| Crystal | Space group | System | Functional | Remark | Result |
|---|---|---|---|---|---|
| Bi14Mo5O36 | C2 | holes | r²SCAN + SOC | The holes are so heavy that they may hop rather than move in bands, which the calculation assumes | (S²σ/τ)_max at T = 600 K 4.0 ×10¹⁰ W/(m K² s); (S²σ/τ)_max at T = 900 K 4.9 ×10¹⁰ W/(m K² s) |
| Ti3GaC2 | P63/mmc | p-type conduction | HSE06 + SOC | - | (S²σ/τ)_max at T = 300 K 2.0 ×10¹⁰ W/(m K² s); (S²σ/τ)_max at T = 600 K 6.5 ×10¹⁰ W/(m K² s); (S²σ/τ)_max at T = 900 K 11 ×10¹⁰ W/(m K² s) |